Calculated properties

[r²SCAN] indium aluminum phosphide InAl₃P₄ (P4̄3m), neutral vacant phosphorus site (Va_P), phosphorus-rich environment: formation enthalpy = 4.09 eV
[r²SCAN] α-Ga₂O₃, neutral vacant gallium site (Va_Ga), gallium-rich environment: formation enthalpy = 9.68 eV
[r²SCAN] yttrium cadmium indium sulfide YCdInS₄ (Imma), neutral vacant sulfur site (Va_S), Wyckoff position 8h (0, 0.02, 0.25), in the S-rich limit: formation enthalpy = 3.02 eV
[r²SCAN] layered perovskite Sr₂RuO₄, neutral vacant oxygen site (Va_O), Wyckoff position 4c at (0, 0.5, 0), O-rich limit: formation enthalpy = 3.72 eV
[r2SCAN+rVV10] mercury cadmium telluride HgCdTe₂ (P4̄m2), neutral vacant tellurium site (Va_Te), tellurium-rich environment: formation enthalpy = 1.80 eV
[r²SCAN] Ba(BF₄)(PF₆) (P6̄2m), neutral vacant fluorine site (Va_F), Wyck. 3f, frac. coords [0.41, 0, 0], F-rich regime: formation enthalpy = 5.21 eV
[r²SCAN] titanium oxide Ti₃O (P3̄1c), neutral vacant oxygen site (Va_O), 2a position, fractional coordinates 0, 0, 0.25, oxygen-rich environment: formation enthalpy = 6.04 eV
[r²SCAN] NASICON-type NaHf₂(AsO₄)₃, neutral vacant hafnium site (Va_Hf), hafnium-rich environment: formation enthalpy = 18.36 eV